r²SCAN+D3(BJ) gives TiPtS<sub>3</sub>Se (space group P3m1) (+0.8% biaxial strain in the (0001) plane) a strain normal to the (0001) plane of -0.847 %.
DFT-r2SCAN gives WH (space group P6<sub>3</sub>/mmc) (-1.5% biaxial strain in the (0001) plane) a strain normal to the (0001) plane of 1.175 %.
DFT-PBEsol predicts that CsErS<sub>2</sub> (space group R-3m) (+1.2% biaxial strain in the (0001) plane) has a strain normal to the (0001) plane of -0.716 %.
DFT-r2SCAN gives MgZnSe<sub>2</sub> (space group R3m) (+1.5% biaxial strain in the (0001) plane) a strain normal to the (0001) plane of -0.998 %.